Calculated properties

Within PBEsol on HSE06 geometries, interstitial H (charge +1; 0.6 Å into the amorphous SiO2 from the interface; nearest its centre are H at 0.0 Å, O at 1.0 Å and O at 1.4 Å) in a stack of monoclinic HfO2(001) on amorphous SiO2 (remark: atoms' shifts narrowly missed their lab check; one small model of the interface) is found to have an initial-state shift in the 1s binding energy of one oxygen atom caused by the defect centered 1.0 Å away of 2.06 eV, an initial-state shift in the 1s binding energy of one oxygen atom caused by the defect centered 1.4 Å away of 0.84 eV, an initial-state shift in the 2p binding energy of one silicon atom caused by the defect centered 2.1 Å away of 1.05 eV, an initial-state shift in the 2p binding energy of one silicon atom caused by the defect centered 2.3 Å away of 0.48 eV, an initial-state shift in the 4f binding energy of one hafnium atom caused by the defect centered 2.4 Å away of 0.76 eV and an initial-state shift in the 1s binding energy of one oxygen atom caused by the defect centered 2.4 Å away of 0.75 eV.
An O vacancy (charge +2; 3.1 Å into the amorphous SiO2 from the interface; nearest its centre are O at 1.2 Å, O at 1.7 Å and Si at 2.0 Å) in a stack of amorphous Hf0.5Zr0.5O2 on amorphous SiO2 was studied in PBEsol on HSE06 geometries (remark: atoms' shifts narrowly missed their lab check; one small model of the interface; includes a wider rearrangement of the stack), where its initial-state shift in the 1s binding energy of one oxygen atom caused by the defect centered 2.7 Å away equals 1.70 eV, its initial-state shift in the 2p binding energy of one silicon atom caused by the defect centered 3.0 Å away equals 1.08 eV, its initial-state shift in the 1s binding energy of one oxygen atom caused by the defect centered 3.0 Å away equals 0.40 eV, its defect-induced initial-state O 1s binding-energy shift for one atom 3.1 Å from the defect center (lower-valued of 2 site types at that distance) equals 0.42 eV, its initial-state contribution to the defect-induced O 1s binding-energy shift ΔEB of an individual atom 3.1 Å from the defect center (algebraically higher of 2 distinct shifts at that distance) equals 1.78 eV and its defect-induced O 1s XPS binding energy shift in the initial-state approximation for an atom located 3.4 Å from the center of the defect, ranked 3rd of the 3 types there in descending order of value equals 0.57 eV.
An O vacancy (charge 0; 4.8 Å into the amorphous SiO2 from the interface; nearest its centre are Si at 1.2 Å, Si at 1.4 Å and O at 2.1 Å) in a stack of amorphous Al2O3 film on amorphous SiO2 was studied in PBEsol on HSE06 geometries (remark: atoms' shifts narrowly missed their lab check; one small model of the interface), where its initial-state ΔBE(O 1s) due to the defect (avg. of 2 atoms, 3.9 Å from defect center) equals -0.03 eV and its initial-state shift in the 1s binding energy of one oxygen atom caused by the defect centered 4.0 Å away equals -0.08 eV.
An N dangling bond (backed by two Si) with added F (charge 0; 3.7 Å into the amorphous Si4O5N2 from the interface; nearest its centre are F at 0.7 Å, N at 0.7 Å and Si at 2.1 Å) in a stack of Si4O5N2-covered Si(001) was studied in PBEsol on HSE06 geometries (remark: atoms' shifts narrowly missed their lab check; one small model of the interface), where its initial-state shift in the 1s binding energy of one oxygen atom caused by the defect centered 3.6 Å away equals -0.02 eV, its defect-induced initial-state O 1s binding-energy shift for one atom 3.8 Å from the defect center (lower-valued of 2 site types at that distance) equals -0.09 eV, its initial-state contribution to the defect-induced O 1s binding-energy shift ΔEB of an individual atom 3.8 Å from the defect center (algebraically higher of 2 distinct shifts at that distance) equals 0.01 eV, its initial-state shift in the 1s binding energy of one oxygen atom caused by the defect centered 3.9 Å away equals -0.02 eV, its initial-state shift in the 2p binding energy of one silicon atom caused by the defect centered 4.0 Å away equals 0.09 eV and its initial-state shift in the 1s binding energy of one oxygen atom caused by the defect centered 4.0 Å away equals 0.07 eV.
An O vacancy (charge +2; 5.7 Å into the amorphous ZrO2 from the interface; nearest its centre are O at 0.8 Å, Zr at 1.8 Å and O at 2.0 Å) in a stack of amorphous ZrO2 film on amorphous Al2O3 was studied in PBEsol on HSE06 geometries (remark: atoms' shifts narrowly missed their lab check; one small model of the interface; includes a wider rearrangement of the stack), where its initial-state shift in the 1s binding energy of one oxygen atom caused by the defect centered 2.7 Å away equals 0.33 eV, its initial-state shift in the 1s binding energy of one oxygen atom caused by the defect centered 2.9 Å away equals 0.48 eV, its initial-state shift in the 1s binding energy of one oxygen atom caused by the defect centered 3.1 Å away equals 0.64 eV, its initial-state shift in the 1s binding energy of one oxygen atom caused by the defect centered 3.2 Å away equals 0.52 eV, its defect-induced initial-state O 1s binding-energy shift for one atom 3.3 Å from the defect center (lower-valued of 2 site types at that distance) equals 0.14 eV and its initial-state contribution to the defect-induced O 1s binding-energy shift ΔEB of an individual atom 3.3 Å from the defect center (algebraically higher of 2 distinct shifts at that distance) equals 0.55 eV.
An O vacancy (charge 0; 3.6 Å into the amorphous Al2O3 from the interface at the Ga face (0001) of Al0.25Ga0.75N; nearest its centre are Al at 1.6 Å, Al at 1.7 Å and Al at 2.1 Å) in a stack of Al2O3 on Al0.25Ga0.75N(0001) was studied in PBEsol on HSE06 geometries (remark: atoms' shifts narrowly missed their lab check; one small model of the interface; the glass has partly ordered), where its initial-state O 1s binding-energy shift caused by the defect, mean over 2 atoms 2.8 Å from the defect's centre, the 3rd highest in value of 3 sorts there equals -0.16 eV, its initial-state O 1s BE shift due to the defect for the atom with the 2nd highest of 3 distinct values 2.8 Å from its center equals -0.05 eV, its defect-induced O 1s BE shift without final-state effects (one atom 2.8 Å from the defect center, maximum signed value of the 3 site types there) equals 0.20 eV, its defect-induced initial-state O 1s binding-energy shift for one atom 3.0 Å from the defect center (lower-valued of 2 site types at that distance) equals -0.03 eV, its initial-state contribution to the defect-induced O 1s binding-energy shift ΔEB of an individual atom 3.0 Å from the defect center (algebraically higher of 2 distinct shifts at that distance) equals 0.12 eV and its initial-state shift in the 2p binding energy of one aluminum atom caused by the defect centered 3.0 Å away equals -0.06 eV.
Within PBEsol on HSE06 geometries, interstitial O (charge -2; 6.4 Å into the amorphous InGaZnO4 from the interface; nearest its centre are O at 0.0 Å, Ga at 1.9 Å and In at 2.1 Å) in a stack of amorphous Al2O3 film on amorphous InGaZnO4 (remark: atoms' shifts narrowly missed their lab check; one small model of the interface; includes a wider rearrangement of the stack) is found to have a defect-induced initial-state O 1s binding-energy shift for one atom 2.7 Å from the defect center (lower-valued of 2 site types at that distance) of -0.66 eV, an initial-state contribution to the defect-induced O 1s binding-energy shift ΔEB of an individual atom 2.7 Å from the defect center (algebraically higher of 2 distinct shifts at that distance) of -0.28 eV, an initial-state shift in the 1s binding energy of one oxygen atom caused by the defect centered 2.8 Å away of -0.43 eV, a defect-induced initial-state O 1s binding-energy shift for one atom 2.9 Å from the defect center (lower-valued of 2 site types at that distance) of -0.70 eV, an initial-state contribution to the defect-induced O 1s binding-energy shift ΔEB of an individual atom 2.9 Å from the defect center (algebraically higher of 2 distinct shifts at that distance) of -0.06 eV and an initial-state ΔBE(O 1s) due to the defect (avg. of 2 atoms, 3.1 Å from defect center) of -0.39 eV.
Within PBEsol on HSE06 geometries, interstitial H (charge -1; 2.0 Å into the amorphous SiO2 from the interface; nearest its centre are H at 0.0 Å, Si at 1.5 Å and O at 2.4 Å) in a stack of SiO2/Si0.5Ge0.5(001) strained to Si (remark: atoms' shifts narrowly missed their lab check; one small model of the interface; the alloy is an ordered stand-in) is found to have an initial-state contribution to the defect-induced O 1s binding-energy shift ΔEB of an individual atom 2.6 Å from the defect center (algebraically higher of 2 distinct shifts at that distance) of -0.14 eV, an initial-state shift in the 2p binding energy of one germanium atom caused by the defect centered 2.6 Å away of -1.22 eV, an initial-state shift in the 2p binding energy of one silicon atom caused by the defect centered 2.9 Å away of -0.23 eV, an initial-state shift in the 1s binding energy of one oxygen atom caused by the defect centered 2.9 Å away of -0.37 eV, an initial-state shift in the 2p binding energy of one silicon atom caused by the defect centered 3.0 Å away of -0.48 eV and an initial-state shift in the 1s binding energy of one oxygen atom caused by the defect centered 3.3 Å away of -0.32 eV.